PET-OMat-S (machine-learned potential) predicts that SnSi4 in C2/m has an average volume per atom of 23.0 A^3/atom. HSE12s predicts that AuV in P4/nmm, No. 129 (external pressure of 16 GPa) has a total magnetic moment per atom of 0.74 μB per atom. PET-MAD-S 1.6 (machine-learned potential) predicts that PbIn2SrCl6 in R3, No. 146 has a B_0 of 16 GPa. LDA (VWN) predicts that Ni2LiSb in Fm-3m, No. 225 has a density of electronic states g(E) within roughly 0.2 eV on either side of the Fermi level of 0.556 states/eV per atom and an average Fermi velocity of 5.641 10⁵ m/s. DFT (PBEsol) gives AlGa3P2Sb2 in P3m1, No. 156 an average volume per atom of 24.3 A^3/atom. r2SCAN meta-GGA gives HfPtNiZn in F-43m (-1% biaxial strain in the (111) plane) an average volume per atom of 14.9 A^3/atom. r2SCAN meta-GGA gives VLa2CdO6 in R-3, No. 148 a maximum site-projected spin moment of 0.831 μ_B. PBEsol+DMFT gives VSrO2 in R-3m, No. 166 (constrained to the CaVO2 lattice) a long-time d-shell moment in the paramagnet (maximum over sites) of 2.884 μ_B and a max. instantaneous d moment of 2.977 μ_B.